Calculated properties

[GGA-PBEsol] Sn2MgO3 (No. 31): median of the optical transition energies = 3.412 eV
[HSE] VAu8 (No. 139), (0 0 1) slab, 4.0 Å thick film (remark: not the ground state): work function φ = 4.96 eV
[GGA-PBEsol] NbRh7 (No. 225), neutral niobium-on-rhodium antisite (next to 12 Rh), supercell size: 32 atoms: average DOS within approximately ±0.4 eV of the Fermi level = 1.005 states/eV per atom
[HSE] KPrS2 (No. 166), (11-20) slab, 4.1 Å thick film: CBM depth below vacuum = 1.53 eV
[AM05] ZrWC2 (P3), Hf substituting for Zr (6-fold site), 1 in 9: average DOS within approximately ±0.4 eV of the Fermi level = 0.436 states/eV per atom
[GGA-PBEsol] ScZr2Zn3 (No. 123), (1 0 1) slab, 12.4 Å thick film: average DOS within approximately ±0.2 eV of the Fermi level = 0.950 states/eV per atom
[HSE] Ba2Cu3O5 (No. 65), (1 0 0) slab, 5.9 Å thick film: average DOS within approximately ±0.2 eV of the Fermi level = 0.215 states/eV per atom
[r²SCAN] KIrS2 (No. 160), (11-20) slab, 16.6 Å thick film: specific surface energy = 0.92 J m⁻²
[DFT-LDA] BiSbSe2Cl2 (No. 6): energy relative to the composition-weighted average of SbSeCl and BiSeCl in their P21/m forms = 0.541 meV atom⁻¹
[r²SCAN] MgLaZnIn2 (No. 119), neutral indium vacancy, 25-atom host supercell, chemical potentials taken from the elemental phases: formation energy = 1.04 eV
[r²SCAN] AgRhGeS4 (Imma), neutral Ge vacancy, 28-atom cell (remark: doubtful: the moment doesn't fit the electron count, so bands are partly filled on this k-mesh): total spin moment per cell = 2.167 μ_B, largest local magnetic moment (spin contribution) = 0.419 μ_B
[r²SCAN] Bi2OS2 (Cmc21): unit cell dimension a = 3.924 Å, unit cell dimension b = 15.35 Å, c lattice constant = 7.527 Å, mass per unit volume = 7.295 g/cc, mean nearest-neighbor separation = 2.444 Å, mean nearest-neighbour distance of Bi = 2.270 Å